Computed values

c-boron nitride, titanium-for-boron substitution, charge -1, spin 1, about Td symmetry, nucleus: B with 4 N at 1.56 to 1.57 Å, 3.61 Å from the atom with the most spin, mean of 6 alike by DD-PBE0 on HSE06 geometries => isotropic ¹¹B hyperfine coupling a 0.13 MHz, axial ¹¹B hyperfine coupling b (A∥ = a + 2b) 0.55 MHz, quadrupole coupling eQVzz/h of ¹¹B -0.19 MHz, net spin on the atom (in its Voronoi cell) 0.001 electrons